Simulation summary

GGA-PBE gives Mg4SSe2Te [I-42m] a hole mass (harmonic mean over directions) of 0.621 m_e.
GGA-PBE predicts that LaYBr6 [P-6, #174] (remark: doubtful) has a hole mass (harmonic mean over directions) of 0.849 m_e.
r²SCAN gives BaSrHfSnO6 [R-3m, #166] (2 + 2 superlattice) (remark: doubtful) a hole mass (harmonic mean over directions) of 1.159 m_e.
GLLB-SC predicts that ordered Zn0.25Cd0.25Hg0.5S [Pm, #6] (1 + 1 superlattice) has a hole mass (harmonic mean over directions) of 0.287 m_e.
r2SCAN+D3(BJ) predicts that HCdOCl [P6_3mc, #186] (remark: doubtful) has a hole mass (harmonic mean over directions) of 1.739 m_e.
AM05 gives ordered AlP0.75As0.25 [Amm2, #38] a hole mass (harmonic mean over directions) of 0.302 m_e.
RPBE predicts that rhombohedral lithium niobate [R3c, #161] has a hole mass (harmonic mean over directions) of 1.912 m_e.
optB88-vdW gives As2SSeI2 [Pmn2_1, #31] a hole mass (harmonic mean over directions) of 0.646 m_e.